According to r2SCAN meta-GGA, BaSr2(O2)3 in P-1 has a bulk modulus B of 80 GPa.
At the the study of doping limits (r2SCAN+rVV10, against HSE06's band edges) level, RaZn2As2 in I4/mmm shows a p-type dopability limit above the valence band edge of -0.87 eV and an n-type Fermi-level limit below EC of -0.41 eV.
According to RPBE, the (100) facet of Hf3PdSb7 in Pnma has an E_ads(H) from RPBE of 0.03 eV.
According to r2SCAN meta-GGA, Bi2Zr9N6 in P-62m (remark: the magnetic order is undecided) has a total magnetic moment per atom of 0.08 μ_B/atom.
At the r2SCAN meta-GGA level, HfTa2Nb2W12Os2 in R-3m shows a total magnetic moment per atom of 0.00 μ_B/atom.
At the r2SCAN meta-GGA level, Co5Ge in C2/m shows a bulk modulus B of 196 GPa.
According to r2SCAN meta-GGA, the (112) facet of Cr2Si in I4/mcm has a surface energy σ of 1.64 J m-2.
According to G0W0 with spin-orbit coupling, NbO(AsO4) in P4/n has a calculated energy gap of 5.48 eV.
According to HSE06 hybrid DFT, Ca3MnN3 in C2/m has a calculated energy gap of 0.17 eV.
According to r2SCAN meta-GGA, Hf2Au in P63/mmc has a formation energy of -0.26 eV atom⁻¹.
At the G0W0 with spin-orbit coupling level, Mg5Tl2In12Si5As4P20 in I-42m shows a calculated energy gap of 1.19 eV.
According to r2SCAN meta-GGA, CoPtP in Pmn21 has a shear modulus μ of 70 GPa and a modulus of elasticity of 186 GPa.
At the r2SCANh level, TlAgZn14S16 in Cm shows a mean atomic volume of 20.3 Å3/atom.
According to r2SCAN meta-GGA, MnAu3Sn4 in P-3m1 has a mean atomic volume of 22.4 Å3/atom.
According to HSE06 hybrid DFT, Y3Au3Sb4 in I-43d has a calculated energy gap of 0.97 eV.
According to r2SCAN meta-GGA, CoMnS2 in I-42d has a formation energy of -0.81 eV atom⁻¹.